Calculated properties

| crystal | space group | functional | stiffness coefficient c46 [GPa] |
|---|---|---|---|
| titanium niobium sulfide (TiNbS4) | C2/m, no. 12 | r²SCAN+rVV10 | -17.8 |